Simulation summary

compound, system, theory, bond order (Wiberg) of the Ta–O linkage to the departing fragment
"first TS of aqueous Ta-O scission in TaO(OH)₂-OTaO(OH)₂ (Ta₂O₅ cluster model) by H₂O₂, its O-O bond preserved", "3 further explicit waters, etchant at 1 mol/L, a path on which the metal first binds the new group; at this point: Ta-O forms", ωB97M-V/SMD//B3LYP-D4, 0.79